First-principles data

At the HSE level, Hf on Sn's site in HfSnS3 [Pnma] shows a (2+/+) CTL above the VBM of 1.25 eV and a (2+/+) CTL below the CBM of 0.42 eV.